DFT results

Q: What does HSE06 give for a 2D slab of In2Sb4Se4Te5 (remark: doubtful)?
A: The E_vac − E_CBM is 4.71 eV.